Computed values

crystal & symmetry & system & theory & remark & result \\
\hline
monoclinic HfO2 & P21/c & La_Hf–V_O, ground-state structure at each charge state q & DD-r²SCAN & not checked against measurements & E(+1/0) - E_VBM 4.36 eV; shift per unit pressure of the (+1/0) defect level measured from the valence band edge, E_T − E_V 4 meV/GPa; pressure dependence of the (+1/0) level depth below E_C, d(E_C − E_T)/dP 4 meV/GPa \\
4H-SiC & - & Ge_Si–H_i, quasi-cubic Si site, spin moment 1 μB in charge state 0 and 0 μB in charge state -1 & DD-r²SCAN & one charge is never the lowest (negative U); the pair isn't bound at some charges & E(0/-1) - E_VBM 1.34 eV; E_CBM - E(0/-1) 2.16 eV \\